Formula	Space group	Case	Theory	Remark	ΔHf [eV per atom]
Cs2RbVO3	P21/c	-	PBE+U	-	-1.83
Al4TeSeS2	P3m1	P3m1 order with 12% unlike pairs	PBE+D3	doubtful: it includes the strain energy of another functional's geometry	-0.71
GeHfCSn	R3m	-	PET-OMAD-S (machine-learned potential)	-	0.40
AuSbTe2	P3m1	-	SevenNet-0 (machine-learned potential)	-	-0.08
tungsten molybdenum nitride (WMoN2)	C2/c	-	PET-MAD-S 1.6 (machine-learned potential)	doubtful: the cells may differ in a second way, such as a distortion that only some of them made, so their differences needn't come from the stated change	-0.41
Ta2Nb5N7	C2/m	-	MACE-MPA-0 (machine-learned potential)	-	-0.96
scandium gallium oxide (ScGaO3)	C2/c	-	r2SCAN+rVV10	doubtful: it includes the strain energy of another functional's geometry	-2.85
FeI2	-	sheet	WC	doubtful: it includes the strain energy of another functional's geometry	-0.24
Pr-Co-Ga compound PrCo6Ga6	Immm	-	DFT (PBE)	-	-0.28
bismuth titanium aluminum oxide (Bi2TiAlO6)	R3	-	RPBE	doubtful: it includes the strain energy of another functional's geometry	-1.82
HgZn5SeTe5	P3m1	-	WC	doubtful: it includes the strain energy of another functional's geometry	-0.37
lutetium scandium manganese oxide (LuScMn4O8)	C2/m	-	r2SCAN meta-GGA	not the ground state; doubtful: it includes the strain energy of another functional's geometry	-2.64
Lu-Au-Sn compound LuAuSn	F-43m	-	rSCAN	-	-0.87
TiSn2S3Se3	P3m1	-	r2SCAN+rVV10	doubtful: it includes the strain energy of another functional's geometry	-0.78
LuPb2AsS6	P4/mmm	-	revTPSS	doubtful: it includes the strain energy of another functional's geometry	-0.42
indium aluminum oxide (InAlO3)	R32	-	PBE+D3(BJ)	doubtful: it includes the strain energy of another functional's geometry	-2.24
indium gallium aluminum nitride (InGa3Al2N6)	P3m1	-	DFT-LDA	doubtful: it includes the strain energy of another functional's geometry	-0.93
PbSi2N4	Cc	-	SCAN	doubtful: it includes the strain energy of another functional's geometry	-0.28
ZrTiS4	R-3m	-	r2SCAN meta-GGA	-	-1.29
NbSiC2	P3m1	P3m1 order with 12% unlike pairs	PET-MAD-S 1.6 (machine-learned potential)	-	-0.12
VSeS	P-6m2	-	PBE+D3(BJ)	-	-0.84
Pb2SSe	P4/mmm	-	rSCAN	-	-0.68
ScSe	P-3m1	-	PET-MAD-S 1.6 (machine-learned potential)	doubtful: it includes the strain energy of another functional's geometry	-1.67
Sc3InBN5	I4mm	-	DFT (PBEsol)	-	-0.90
titanium niobium vanadium oxide (Ti2NbVO8)	Cmm2	-	rev-vdW-DF2	doubtful: it includes the strain energy of another functional's geometry	-2.92
Pd3Ir	C2/c	-	PET-OMat-S (machine-learned potential)	-	0.07
titanium molybdenum nickel silicide (Ti2MoNiSi4)	Pm	-	DFT (PBEsol)	-	-0.55
strontium zirconium titanium oxide (Sr2ZrTiO6)	P4/mcc	-	SevenNet-0 (machine-learned potential)	-	-3.20
lithium niobium oxide (LiNb2O5)	Cmmm	-	DFT (PBE)	doubtful: it includes the strain energy of another functional's geometry	-2.48
MnIrGa2	P4/mmm	-	PET-OMat-S (machine-learned potential)	-	-0.23
PbBeSSe	P-6m2	-	PET-OMAD-S (machine-learned potential)	doubtful: it includes the strain energy of another functional's geometry	-0.42
LaScAl2O6	P4/mmm	-	SevenNet-l3i5 (machine-learned potential)	-	-3.07